## otherwise H-saturated Si(110), reaction GeH3CH3(g) → GeH2CH3* + H* (dissociative adsorption) at two bonded surface atoms (bare Si and bare Si), 1.25 nm² surface cell
HSE06-D3(BJ)//r²SCAN+rVV10 results
remark: not checked against measurements
adsorption energy before reaction (negative if bound): -0.67 eV
reaction energy (from the separated reactants to the product): -2.54 eV